Task: estimate the r2SCAN result for LaAcMgO4 in Cmcm.
Answer: first-neighbor distance r(Mg–O) 1.96 Å, first-neighbor distance r(La–O) 2.37 Å and first-neighbor distance r(Ac–O) 2.45 Å

Q: What does r2SCAN give for Zr2Ir3In2 in R-3m?
A: The interband imaginary permittivity ε″ at 3 eV is 14 and the interband imaginary permittivity ε″ at 5 eV is 14.

Task: estimate the r2SCAN result for Y2AgIn in Fm-3m.
Answer: interband imaginary permittivity ε″ at 0.5 eV 29, interband imaginary permittivity ε″ at 0.75 eV 48, interband imaginary permittivity ε″ at 1 eV 19, interband imaginary permittivity ε″ at 1.25 eV 22, interband imaginary permittivity ε″ at 1.5 eV 22 and interband imaginary permittivity ε″ at 2 eV 14

Q: What does r2SCAN give for Y2GaSn2 in C2/m?
A: The density of states at the Fermi level is 0.31 per eV per atom.

Q: What does r²SCAN shifted to the HSE06 gap give for CaRh2O6 in P-31m?
A: The refractive index at 589 nm (E ⊥ c) is 2.33 and the refractive index along the c axis at 589 nm is 2.14.

Q: What does r2SCAN give for TiW in Pmmn?
A: The N(EF) including spin-orbit coupling is 1.00 per eV per atom and the cohesive energy Ec including the spin-orbit interaction is 6.11 eV/atom.

Q: What does r2SCAN give for Sc4Mg3Pt in P4/mmm?
A: The density of states at the Fermi level is 0.65 per eV per atom.

Task: estimate the r²SCAN+U+rVV10 result for Fr2KMoCl6 in Fm-3m.
Answer: net spin moment 0.00 Bohr magnetons per atom

Q: What does r²SCAN+rVV10 give for C25H28O4 in P1?
A: The bulk elastic modulus is 13 GPa.

Task: estimate the HSE06 result for SrYAuSe3 in C2/m.
Answer: computed VBM–CBM gap 0.58 eV

Task: estimate the r2SCAN result for VFeIrZn in F-43m.
Answer: interband imaginary permittivity ε″ at 0.5 eV 70, interband imaginary permittivity ε″ at 0.75 eV 59, interband imaginary permittivity ε″ at 1 eV 42, interband imaginary permittivity ε″ at 1.25 eV 40, interband imaginary permittivity ε″ at 1.5 eV 32 and interband imaginary permittivity ε″ at 2 eV 30

Task: estimate the r2SCAN result for CaNbSbO6 in P-31c.
Answer: main component Vzz of the EFG tensor at O 6.06 ×10²¹ V/m², O-site field-gradient asymmetry parameter 0.38, magnitude of e²qQ/h at the O site 3.75 MHz and highest zero-field quadrupole resonance frequency of the O nuclei 1.09 MHz

Task: estimate the r²SCAN+rVV10 result for Rb3La2PrTe6 in C2/m.
Answer: b-axis hole mass mh,b 0.53 mₑ, effective hole mass parallel to a 0.53 mₑ and effective mass of holes along c* 2.5 mₑ

Q: What does r2SCAN give for LaZnAl2 in Pnma?
A: The La 5d orbital occupancy per atom is 2.3, the band center ε_5d − EF of occupied La states is -1.69 eV, the La 4f orbital occupancy per atom is 0.1, the band center ε_4f − EF of occupied La states is -1.27 eV, the Zn 3d orbital occupancy per atom is 9.9 and the band center ε_3d − EF of occupied Zn states is -7.43 eV.

Q: What does r²SCAN+U give for Ni2CoNpO8 in Cmmm?
A: The magnetization is 0.40 T and the spin polarization at the Fermi level is -16 %.

Task: estimate the r²SCAN+rVV10 result for SrBr2·6H2O in P321.
Answer: enthalpy of formation -1.28 eV/atom
When it is measured, the formation enthalpy is -2528 kJ/mol for SrBr2(H2O)6 (298.15 K).

Q: What does r2SCAN give for Hf2ZrAs2 in P4/mbm?
A: The elastic constant C11 is 224 GPa, the elastic constant C12 is 79.4 GPa, the elastic constant C13 is 110 GPa, the elastic constant C33 is 215 GPa, the elastic constant C44 is 89.8 GPa and the elastic constant C66 is 81.7 GPa.

Q: What does r2SCAN give for the 237Np Mössbauer spectrum of UNpO4 in R-3m?
A: The Np IS vs. NpAl2 is -1 mm/s.

Q: What does r2SCAN give for MoFe4Al3 in P4/mmm?
A: The average Bader charge of Mo is 0.02 e, the average Bader charge of Fe is -1.07 e and the average Bader charge of Al is 1.42 e.

Task: estimate the r²SCAN shifted to the HSE06 gap result for Sr5Ta4O15 in P-3m1.
Answer: long-wavelength index of refraction 2.02, ε∞ 4.09, optical constant n at 589 nm 2.06, long-wavelength birefringence 0.073, birefringence at a wavelength of 589 nm 0.079 and Vd 34

Task: estimate the r2SCAN result for Ti4BTe2 in I4/m (remark: metallic, and in good metals electrons carry most of the heat).
Answer: bulk modulus divided by modulus of rigidity 1.56, P-wave velocity VP 4.96 km/s, shear-wave speed cs 2.92 km/s, mean acoustic wave velocity 3.24 km/s, characteristic Debye temperature Θ 369 K and glass limit of κ_lat 0.88 W/(m·K)

Q: What does r²SCAN+rVV10 give for CsSrDyBr6 in P-31c?
A: The basal-plane hole effective mass is 12 mₑ and the c-axis hole effective mass is 5.0 mₑ.

Task: estimate the HSE06 result for K6Si2O7 in P21/c.
Answer: computed VBM–CBM gap 5.25 eV

Task: estimate the r2SCAN result for Mg6IrPt2 in P-3m1.
Answer: resistivity × MFP, worst axis 15.9 ×10⁻¹⁶ Ω m²